Calculated properties

[DFT (r2SCAN)] α-aluminum oxide in R-3c, no. 167, defect pair of a C-on-O substitution and an interstitial H atom, lowest-energy configuration for each charge state (remark: not checked against measurements): (0/1−) charge transition level above the VBM = 2.94 eV, shift per unit pressure of the (0/-1) defect level measured from the valence band edge, E_T − E_V = 10 meV/GPa, d[E_C − ε(0/-1)]/dP = 40 meV/GPa
[RPBE] interfacial Cl in the Rh(111)/N-TaN(0001) coincidence interface (N-terminated TaN, WC structure type), one impurity atom per 1.00 nm², near-coincidence match of 16:13 surface cells, in-plane rotation 13.9°, misfit accommodated by straining TaN 1.5% and 1.5% (remark: not checked against measurements; an idealized interface, with no sites tried inside the TaN): min E_seg vs. substitutional solute in bulk Rh (E_seg < 0: segregation favored) = -1.61 eV